Calculated properties

Q: What does PBEsol+DMFT give for Cd substituting for Ag in Hf4CoAg [P4/mmm] (1 in 4)?
A: The maximum long-time d-shell magnetic moment in the paramagnetic phase is 0.509 μB and the largest unscreened (instantaneous) d-shell local moment is 1.502 μB.